Simulation summary

Compound	Space group	Case	Theory	Remark	Result
4H-silicon carbide	-	complex of B incorporated on the C sublattice and O at an interstitial site, 4H polytype, charge -1, Cs symmetry, local vibrational mode: the 2nd highest of 2	r2SCAN	may lie within the host's longitudinal optical band	isotope shift of the harmonic wavenumber (¹⁰B in place of ¹¹B at the defect's B) 24.3 cm-1; isotope shift of the harmonic wavenumber (¹⁸O in place of ¹⁶O at the defect's O) -7.1 cm-1
diamond cubic silicon	Fd-3m, #227	complex of C on a lattice site and F at an interstitial site, charge -1, Cs but nearly C2v symmetry, local vibrational mode: the highest of 3	r2SCAN	-	isotope shift of the harmonic wavenumber (¹³C in place of ¹²C at the defect's C) -22.1 cm-1
monoclinic hafnia	P2_1/c, #14	complex of Ti incorporated on the Hf sublattice and N at an interstitial site, charge +3, C1 symmetry, local vibrational mode: the highest of 2	r2SCAN	its lab check passed, but had no case like this; the structure may be metastable in r2SCAN	isotope shift of the harmonic wavenumber (¹⁵N in place of ¹⁴N at the defect's N) -23.5 cm-1
β-silicon nitride	-	H at an interstitial site, charge +1, C3 symmetry, local vibrational mode: the highest of 3, mainly a stretch of N-H	r2SCAN	rough, as the stretch pulls hard on its neighbours	isotope shift of the harmonic wavenumber (D in place of the defect's H) -645.7 cm-1; harmonic H/D wavenumber ratio (D in place of the defect's H) 1.360; isotope shift of the harmonic wavenumber (¹⁵N in place of ¹⁴N at an N 1.08 Å from the defect's H) -5.5 cm-1